Simulation summary

Calculations on the reaction CH3CH(CH3)OH* → CH3CH(CH3)O* + H* on Ru(0001) precovered with 3.1 Me-amd per nm² (1.59 nm² cell, Me-amd: N,N'-dimethylacetamidinate) with optB88-vdW//rev-vdW-DF2 (remark: the same calculation in rev-vdW-DF2 missed its lab check on clean surfaces' barriers; it binds differently on the clean surface; the clean surface's cell may differ in width) yield a change in transition-state energy from the clean surface, with both energies relative to the gas of 0.48 eV. Calculations on the elementary step Rh(CH2CHCH2)(CO)2* → Rh(CH2CHCH)(CO)2* + H* on H-covered Rh(211) with 11.2 preadsorbed H atoms per nm² (1.07 nm² surface supercell) with rev-vdW-DF2 (remark: this method missed its lab check on clean surfaces' barriers; the layer rearranges into a higher form than its reference, and a lower one may exist; it binds differently on the clean surface) yield a change in transition-state energy from the clean surface, with both energies relative to the gas of 1.16 eV. With r²SCAN+rVV10//rev-vdW-DF2, we obtain for the reaction MoOCl4* → MoCl4* + O* on Mo(110) precovered with 5.3 CO per nm² (1.12 nm² cell) (remark: the same calculation in rev-vdW-DF2 missed its lab check on clean surfaces' barriers; the saddle has no imaginary mode on a rigid slab; the layer rearranges into a higher form than its reference, and a lower one may exist; further bonds break past the saddle) a change in transition-state energy from the clean surface, with both energies relative to the gas of 1.14 eV. With optB88-vdW//rev-vdW-DF2, we obtain for (CH3)2NNH2(ads) → CH3N(CH2)NH2(ads) + H(ads) on MeCp-covered Ir(111) (1.9 MeCp/nm²) (1.61 nm² surface supercell) (remark: the same calculation in rev-vdW-DF2 missed its lab check on clean surfaces' barriers; the clean surface's cell may differ in width) a change in transition-state energy from the clean surface, with both energies relative to the gas of 0.52 eV.